Computed values

Sr2Sc2Sn2O (I4/mmm) | r2SCAN+rVV10 | ρ_calc: 4.93 g/cc | signed distance to the hull of all other phases (positive above): -43 meV atom⁻¹ | cohesion energy: 4.73 eV/atom | DOS at the Fermi level: 0.05 per eV per atom